[PBEsol] Mg3ZnS4 (R-3m), at 6 GPa: hole effective mass m_h* harmonically averaged over directions = 0.934 m_0